polar o-HfO2 with 6.25% of the cations replaced by Sc and 1.56% of the O sites left vacant as compensation, (111) film under -2% biaxial strain, one quasirandom Hf30Sc2O63 supercell, lowest of the unconstrained polarization-reversal paths found, 32 f.u. reversed / PBEsol (remark: not checked against measurements) / switching barrier: 30.6 meV per formula unit
Pca2₁ HfO2 with 12.5% Ti on the cation sites, biaxially strained (-2%) (001) film, single Hf28Ti4O64 SQS, coherent polarization reversal by exchange of the polar and nonpolar spacer layers / HSE06 on r²SCAN+rVV10 geometries (remark: not checked against measurements) / switching barrier: 83.3 meV per formula unit
w-Al0.75Sc0.25N with 6.25% Hf and 2.08% compensating vacancies on the cation sublattice, (0001) film under -3% biaxial strain, one quasirandom Al32Sc12Hf3N48 supercell, lowest of the unconstrained polarization-reversal paths found, 48 f.u. reversed / PBEsol (remark: not checked against measurements) / switching barrier: 76.4 meV per formula unit
polar o-Hf0.5Zr0.5O2 with 12.5% of the cations replaced by Gd and 3.12% of the O sites left vacant as compensation, (111) film under +2% biaxial strain, one quasirandom Hf14Zr14Gd4O62 supercell, lowest of the unconstrained polarization-reversal paths found, 32 f.u. reversed / r²SCAN (remark: not checked against measurements; the polar phase is strongly distorted) / switching barrier: 51.9 meV per formula unit
ferroelectric orthorhombic ZrO2 (space group Pca21) with 1.56% of the anion sites occupied by N and 1.56% by Cl, mechanically free Zr32O62NCl cell, single-domain switching, spacer layers turning polar and polar layers nonpolar / r²SCAN (remark: not checked against measurements; another path to the same state is lower) / switching barrier: 69.8 meV per formula unit
wurtzite AlN with 8.33% In and 8.33% Y on the cation sublattice, 0 GPa, one Al40In4Y4N48 quasirandom supercell, lowest of the unconstrained ferroelectric switching paths found, 48 formula units / r²SCAN (remark: not checked against measurements) / switching barrier: 79.7 meV per formula unit
polar orthorhombic (Pca21) ZrO2 with Al on 6.25% of the cation sites and Ta on 6.25% of the cation sites, (001) film at -2% biaxial strain, one quasi-random Zr28Al2Ta2O64 cell, uniform polarization reversal with oxygen crossing the cation planes, through Pbcm / LDA (remark: not checked against measurements) / switching barrier: 109.8 meV per formula unit / energy of the reversed state relative to the start, with the dopants left in place: 1.0 meV per formula unit / spontaneous polarization (half the charge switched along c): 70.7 μC/cm²
wurtzite AlN with 8.33% Mg and 8.33% Si on the cation sublattice, (0001) film under -1% biaxial strain, one quasirandom Al40Mg4Si4N48 supercell, lowest of the unconstrained polarization-reversal paths found, 48 f.u. reversed / r²SCAN+rVV10 (remark: not checked against measurements) / switching barrier: 86.7 meV per formula unit
Pca2₁ ZrO2 with 12.5% Ce on the cation sites, (001) film, +2% biaxial strain, Zr28Ce4O64 SQS cell, homogeneous polarization switching via Pbcm with O crossing the cation planes / HSE06 on r²SCAN+rVV10 geometries (remark: not checked against measurements) / switching barrier: 181.2 meV per formula unit
o-Hf0.5Zr0.5O2 (Pca2₁, polar), (011) film, 0% biaxial strain, Hf16Zr16O64 SQS cell, homogeneous polarization switching via Pbcm with O crossing the cation planes / PBEsol (remark: not checked against measurements) / switching barrier: 155.0 meV per formula unit / spontaneous polarization (half the charge switched along c): 66.9 μC/cm²
wurtzite GaN with 25% Ca and 12.5% Nb on the cation sublattice, fully relaxed, one Ga30Ca12Nb6N48 SQS, uniform switching through the layered hexagonal (P6_3/mmc) structure / LDA (remark: not checked against measurements) / switching barrier: 182.9 meV per formula unit / energy of the reversed state relative to the start, with the dopants left in place: 10.8 meV per formula unit / spontaneous polarization (half the charge switched along c): 118.6 μC/cm²
polar orthorhombic (Pca21) Hf0.5Zr0.5O2 with Lu on 6.25% of the cation sites and compensating vacancies on 1.56% of the O sites, (001) film at 0% biaxial strain, one quasi-random Hf15Zr15Lu2O63 cell, lowest unconstrained path found for polarization reversal in 32 formula units / r²SCAN (remark: not checked against measurements; the path passes a structure below both polar states) / switching barrier: 33.0 meV per formula unit
polar o-HfO2 with 3.12% of the cations replaced by Be and 1.56% of the O sites left vacant as compensation, (001) film under 0% biaxial strain, one quasirandom Hf31BeO63 supercell, lowest of the unconstrained polarization-reversal paths found, 32 f.u. reversed / r²SCAN (remark: not checked against measurements) / switching barrier: 49.9 meV per formula unit
In-substituted wurtzite GaN (8.33% cation-site substitution), biaxially strained (+3%) (0001) film, single Ga44In4N48 SQS, coherent polarization reversal through the layered hexagonal phase / r²SCAN+rVV10 (remark: not checked against measurements) / switching barrier: 425.3 meV per formula unit / energy of the reversed state relative to the start, with the dopants left in place: 0.0 meV per formula unit / spontaneous polarization (half the charge switched along c): 120.5 μC/cm²
polar o-ZrO2 with 6.25% of the cations replaced by Pr and 1.56% of the O sites left vacant as compensation, 0 GPa, one Zr30Pr2O63 quasirandom supercell, lowest of the unconstrained ferroelectric switching paths found, 32 formula units / PBEsol (remark: not checked against measurements) / switching barrier: 27.3 meV per formula unit
polar o-Hf0.5Zr0.5O2 with 12.5% of the cations replaced by Sc and 3.12% of the O sites left vacant as compensation, biaxially strained (+2%) (111) film, single Hf14Zr14Sc4O62 SQS, coherent polarization reversal by exchange of the polar and nonpolar spacer layers / r²SCAN+rVV10 (remark: not checked against measurements; the polar phase is strongly distorted) / switching barrier: 22.3 meV per formula unit / energy of the reversed state relative to the start, with the dopants left in place: 14.7 meV per formula unit / spontaneous polarization (half the charge switched along c): 34.6 μC/cm² / spontaneous polarization (normal to the film): 19.6 μC/cm²
w-ZnO with 2.08% Zr and 2.08% compensating vacancies on the cation sublattice, 0 GPa, one Zn46ZrO48 quasirandom supercell, lowest of the unconstrained ferroelectric switching paths found, 48 formula units / r²SCAN (remark: not checked against measurements) / switching barrier: 50.1 meV per formula unit
polar orthorhombic (Pca21) HfO2 with Ba on 6.25% of the cation sites and compensating vacancies on 3.12% of the O sites, (001) film at -2% biaxial strain, one quasi-random Hf30Ba2O62 cell, uniform polarization reversal with oxygen crossing the cation planes, through Pbcm / r²SCAN (remark: not checked against measurements) / switching barrier: 132.7 meV per formula unit / energy of the reversed state relative to the start, with the dopants left in place: 0.0 meV per formula unit / spontaneous polarization (half the charge switched along c): 60.5 μC/cm²
polar o-HfO2 co-doped on the cation sublattice with Sc (9.38%) and V (9.38%), no applied stress, one quasirandom Hf26Sc3V3O64 supercell, single-domain homogeneous reversal by way of the T phase (P4_2/nmc) / r²SCAN+rVV10 (remark: not checked against measurements; the tetragonal structure is distorted) / switching barrier: 54.2 meV per formula unit / energy of the reversed state relative to the start, with the dopants left in place: 0.5 meV per formula unit / spontaneous polarization (half the charge switched along c): 45.3 μC/cm²
polar o-HfO2 co-doped on the cation sublattice with Ba (3.12%) and W (3.12%), fully relaxed at zero stress, one Hf30BaWO64 special quasirandom structure, uniform switching path that exchanges the polar and spacer layers / HSE06 on r²SCAN+rVV10 geometries (remark: not checked against measurements; may be too low, as this method's own top may lie elsewhere) / switching barrier: 28.3 meV per formula unit
polar o-Hf0.5Zr0.5O2 with 3.12% of the cations replaced by Zn and 1.56% of the O sites left vacant as compensation, (001) film under 0% biaxial strain, one quasirandom Zr16Hf15ZnO63 supercell, lowest of the unconstrained polarization-reversal paths found, 32 f.u. reversed / LDA (remark: not checked against measurements; the path passes a structure below both polar states) / switching barrier: 34.6 meV per formula unit
polar o-HfO2 with 6.25% of the cations replaced by Y and 1.56% of the O sites left vacant as compensation, (111) film under -3% biaxial strain, one quasirandom Hf30Y2O63 supercell, lowest of the unconstrained polarization-reversal paths found, 32 f.u. reversed / r²SCAN+rVV10 (remark: not checked against measurements; the path passes a structure below both polar states; the saddle is unconfirmed) / switching barrier: 26.6 meV per formula unit
wurtzite Al0.67Sc0.33N with Hf on 4.17% of the cation sites and C on 4.17% of the anion sites, fully relaxed, one Al30Sc16Hf2C2N46 SQS, uniform switching through the layered hexagonal (P6_3/mmc) structure / LDA (remark: not checked against measurements) / switching barrier: 39.5 meV per formula unit / energy of the reversed state relative to the start, with the dopants left in place: 7.7 meV per formula unit / spontaneous polarization (half the charge switched along c): 97.5 μC/cm²
anion-substituted WZ Al0.67Sc0.33N ([P] = 2.08% of anions), 0 GPa, one Al32Sc16PN47 quasirandom supercell, lowest of the unconstrained ferroelectric switching paths found, 48 formula units / r²SCAN (remark: not checked against measurements) / switching barrier: 56.2 meV per formula unit
polar o-HfO2 with 6.25% of the cations replaced by La and 1.56% of the O sites left vacant as compensation, (111) epitaxial film, biaxial strain of +2%, alloy modelled by one Hf30La2O63 SQS, spatially uniform switching via a tetragonal structure / r²SCAN (remark: not checked against measurements; the tetragonal structure is distorted) / switching barrier: 54.1 meV per formula unit / energy of the reversed state relative to the start, with the dopants left in place: 37.6 meV per formula unit / spontaneous polarization (half the charge switched along c): 39.8 μC/cm²
wurtzite ZnO with 16.7% Na and 16.7% In on the cation sublattice, 0 GPa, one Zn32Na8In8O48 quasirandom supercell, lowest of the unconstrained ferroelectric switching paths found, 48 formula units / r²SCAN+rVV10 (remark: not checked against measurements) / switching barrier: 19.2 meV per formula unit
oxygen-deficient ferroelectric o-phase HfO2 (Pca2_1), uncompensated, O-site vacancy fraction 1.56%, (001) film, 0% biaxial strain, Hf32O63 supercell, uniform switching with O crossing the cation planes via Pbcm / r²SCAN+rVV10 (remark: not checked against measurements) / switching barrier: 160.3 meV per formula unit / energy of the reversed state relative to the start, with the dopants left in place: 0.0 meV per formula unit / spontaneous polarization (half the charge switched along c): 67.5 μC/cm²
wurtzite AlN with 16.7% Be and 16.7% Zr on the cation sublattice, 0 GPa, one Al32Be8Zr8N48 quasirandom supercell, lowest of the unconstrained ferroelectric switching paths found, 48 formula units / r²SCAN+rVV10 (remark: not checked against measurements) / switching barrier: 40.5 meV per formula unit
polar o-HfO2 with 6.25% of the cations replaced by Ca and 3.12% of the O sites left vacant as compensation, (001) epitaxial film, biaxial strain of -2%, alloy modelled by one Hf30Ca2O62 SQS, spatially uniform switching via a tetragonal structure / r²SCAN (remark: not checked against measurements) / switching barrier: 62.5 meV per formula unit / energy of the reversed state relative to the start, with the dopants left in place: 50.2 meV per formula unit / spontaneous polarization (half the charge switched along c): 46.8 μC/cm²
w-ZnO with 12.5% Ga and 6.25% compensating vacancies on the cation sublattice, 0 GPa, one Zn39Ga6O48 quasirandom supercell, lowest of the unconstrained ferroelectric switching paths found, 48 formula units / r²SCAN+rVV10 (remark: not checked against measurements) / switching barrier: 51.8 meV per formula unit
HfO2 in the polar orthorhombic Pca2_1 structure with Y replacing 6.25% and Gd replacing 6.25% of the cations, charge-balanced by vacancies on 3.12% of the O sites, no applied stress, one quasirandom Hf28Y2Gd2O62 supercell, single-domain homogeneous reversal by way of the T phase (P4_2/nmc) / r²SCAN+rVV10 (remark: not checked against measurements) / switching barrier: 42.3 meV per formula unit / energy of the reversed state relative to the start, with the dopants left in place: 37.1 meV per formula unit / spontaneous polarization (half the charge switched along c): 37.8 μC/cm²
polar o-HfO2 co-doped on the cation sublattice with Mg (3.12%) and Mo (3.12%), 0 GPa, one Hf30MgMoO64 quasirandom supercell, lowest of the unconstrained ferroelectric switching paths found, 32 formula units / r²SCAN (remark: not checked against measurements) / switching barrier: 52.2 meV per formula unit